{"formula": "RbLiO", "sg": "Pnma, #62", "xc": "PBEsol", "calculated min. direct gap [eV]": 2.492}
{"formula": "ScIrO4", "sg": "P21/c, #14", "case": "(001) surface, t_film = 10.6 Å", "xc": "HISS+SOC", "remark": "doubtful", "calculated min. direct gap [eV]": 1.169}
{"formula": "ordered PtSe1.4Te0.6", "sg": "Cm, #8", "case": "atomically thin sheet, 1 monolayer", "xc": "LDA", "calculated min. direct gap [eV]": 0.929}
{"formula": "TiGeO4", "case": "(100) surface slab, ≈9-Å-thick layer with the outermost Ti substituted by Sn, indices in the ordered crystal's lattice basis", "xc": "HSE12s+SOC", "calculated min. direct gap [eV]": 3.744}